First-principles data

Task: estimate the r2SCAN+rVV10 result for BeAu<sub>2</sub>SiTe<sub>4</sub> (space group I-4, #82).
Answer: K<sub>0</sub> 62 GPa

Task: estimate the r2SCAN result for AlHf<sub>3</sub>N<sub>4</sub> (space group Pm-3m, #221).
Answer: K<sub>0</sub> 256 GPa

Q: What does r2SCAN+rVV10 give for In2Te2Se (space group Cc)?
A: The K<sub>0</sub> is 24 GPa.

Q: What does r2SCAN give for La<sub>5</sub>Ni<sub>6</sub>In<sub>11</sub> (space group Cmmm, #65)?
A: The K<sub>0</sub> is 80 GPa.

Q: What does r2SCAN+rVV10 give for BiSb<sub>3</sub>O<sub>9</sub> (space group P2<sub>1</sub>/m, #11)?
A: The K<sub>0</sub> is 146 GPa.

Q: What does r2SCAN give for Ir<sub>2</sub>In<sub>3</sub> (space group P-3m1, #164)?
A: The K<sub>0</sub> is 150 GPa.

Q: What does r2SCAN give for chalcopyrite zinc tin arsenide?
A: The K<sub>0</sub> is 62 GPa.

Task: estimate the r2SCAN+rVV10 result for Na<sub>2</sub>Sr<sub>6</sub>Ir (space group Fm-3m, #225).
Answer: K<sub>0</sub> 13 GPa

Q: What does r2SCAN give for BaAu<sub>3</sub>Zn<sub>2</sub> (space group P6/mmm, #191)?
A: The K<sub>0</sub> is 80 GPa.

Task: estimate the r2SCAN result for Heusler Pd<sub>2</sub>MnSb.
Answer: K<sub>0</sub> 133 GPa

Q: What does r2SCAN+rVV10 give for Y5Hg2Te2 (space group Cmce)?
A: The K<sub>0</sub> is 67 GPa.

Task: estimate the r2SCAN result for Ba3NbO6 (space group P1).
Answer: K<sub>0</sub> 83 GPa

Task: estimate the r2SCAN result for ordered Sr<sub>0.5</sub>Ca<sub>0.5</sub>PbO<sub>3</sub> (space group Pmc2<sub>1</sub>, #26).
Answer: K<sub>0</sub> 126 GPa

Q: What does r2SCAN give for LiAgO (space group I4/mmm, #139)?
A: The K<sub>0</sub> is 73 GPa.

Task: estimate the r2SCAN+rVV10 result for 18R-SnSe2 (space group R-3m).
Answer: K<sub>0</sub> 32 GPa

Q: What does r2SCAN+U give for V<sub>3</sub>MoO<sub>6</sub> (space group R3, #146)?
A: The K<sub>0</sub> is 216 GPa.

Q: What does r2SCAN give for A15 Mo3Sn (space group Pm-3n)?
A: The K<sub>0</sub> is 230 GPa.

Task: estimate the r2SCAN+U+rVV10 result for TiGeO<sub>4</sub> (space group Cmmm, #65).
Answer: K<sub>0</sub> 248 GPa

Q: What does r2SCAN give for Y<sub>4</sub>TaN<sub>5</sub> (space group I4, #79)?
A: The K<sub>0</sub> is 167 GPa.

Task: estimate the r2SCAN result for Y12Co6Cu (space group Im-3).
Answer: K<sub>0</sub> 50 GPa

Task: estimate the r2SCAN result for cobalt titanate (space group R-3, #148).
Answer: K<sub>0</sub> 197 GPa

Task: estimate the r2SCAN result for LiEuSn (space group P-6m2, #187).
Answer: K<sub>0</sub> 35 GPa

Task: estimate the r2SCAN+U result for ZnFe<sub>2</sub>Sb<sub>2</sub>O<sub>8</sub>(OH)<sub>2</sub> (space group P2<sub>1</sub>/c, #14).
Answer: K<sub>0</sub> 66 GPa

Q: What does r2SCAN+rVV10 give for CaY<sub>2</sub>Se<sub>2</sub>S<sub>2</sub> (space group Pnma, #62)?
A: The K<sub>0</sub> is 63 GPa.